First-principles data

Task: estimate the hybrid DFT (HSE06) result for Hf3Sc3Ru4Ga2 [I4/mmm].
Answer: polycrystalline longitudinal sound velocity 5.305 km s⁻¹, S-wave velocity of the polycrystalline material 3.085 km s⁻¹ and θD from elastic constants 394.8 K

Task: estimate the DFT (PBEsol) result for cubic TiTaMoAl [F-43m].
Answer: polycrystalline longitudinal sound velocity 5.289 km s⁻¹, S-wave velocity of the polycrystalline material 2.433 km s⁻¹ and θD from elastic constants 323.9 K

Task: estimate the hybrid DFT (HSE06) result for Mn6AlGaN2 [Fm-3m] (remark: doubtful).
Answer: polycrystalline longitudinal sound velocity 4.229 km s⁻¹, S-wave velocity of the polycrystalline material 3.406 km s⁻¹ and θD from elastic constants 444.9 K

Task: estimate the DFT (PBEsol) result for orthorhombic Nb3Ru6In2Ga [Immm].
Answer: polycrystalline longitudinal sound velocity 5.988 km s⁻¹, S-wave velocity of the polycrystalline material 3.186 km s⁻¹ and θD from elastic constants 427.5 K

Q: What does DFT (PBEsol) give for rhombohedral Ba3Mg3SbAs2H3 [R3]?
A: The polycrystalline longitudinal sound velocity is 4.002 km s⁻¹, the S-wave velocity of the polycrystalline material is 2.408 km s⁻¹ and the θD from elastic constants is 281.0 K.

Task: estimate the DFT (PBEsol) result for tetragonal WNi3MgZn [I4/mmm].
Answer: polycrystalline longitudinal sound velocity 5.255 km s⁻¹, S-wave velocity of the polycrystalline material 2.887 km s⁻¹ and θD from elastic constants 412.3 K

Task: estimate the DFT (r2SCAN) result for Pd6CuAu2Zn3 [Cmmm].
Answer: polycrystalline longitudinal sound velocity 4.285 km s⁻¹, S-wave velocity of the polycrystalline material 1.947 km s⁻¹ and θD from elastic constants 267.2 K

Q: What does DFT (r2SCAN) give for monoclinic BeCd3Se2Te2 [C2]?
A: The polycrystalline longitudinal sound velocity is 3.705 km s⁻¹, the S-wave velocity of the polycrystalline material is 1.882 km s⁻¹ and the θD from elastic constants is 206.0 K.